First-principles data

Compound & System & Functional & Remark & Cell parameter a [angstrom] & Unit cell parameter b [angstrom] & c lattice parameter [angstrom] & Volume per f.u. [Å³] & Largest cell-angle deviation Δθ$_{max}$ from 90° [deg] \\
\hline
CaO in the rock-salt structure with Sr occupying 4 of the 16 Ca sites in the cell & one quasi-random cell, stress-free, space group Fmm2, pseudocubic axes a ≤ b ≤ c & r2SCAN+rVV10 & not checked against measurements & 4.872 & 4.872 & 4.881 & 28.97 & 0.1 \\